Calculated properties

| formula | symmetry | functional | elastic stiffness C11 [GPa] | elastic stiffness C12 [GPa] | elastic stiffness C13 [GPa] | elastic stiffness C33 [GPa] | elastic stiffness C44 [GPa] | elastic stiffness C66 [GPa] |
|---|---|---|---|---|---|---|---|---|
| CaIrPtSi2 | I-4m2 | r2SCAN | 253 | 104 | 99.7 | 234 | 89.7 | 115 |